Calculated properties

The 24 Ga atoms in amorphous InGaZnO4 generated with a cooling rate of 3 K/ps (melt-quench model no. 7, without defects) was studied in LAK on r2SCAN geometries (remark: such values missed their lab check; a learned potential made the glass), where its mean absolute ⁷¹Ga quadrupolar coupling constant C_Q over all sites equals 16.0 MHz, its magnitude of the ⁷¹Ga quadrupole coupling constant C_Q averaged over the 17 atoms with 4 O nearest neighbors equals 16.1 MHz and its magnitude of the ⁷¹Ga quadrupole coupling constant C_Q averaged over the 7 atoms with 5 O nearest neighbors equals 15.5 MHz.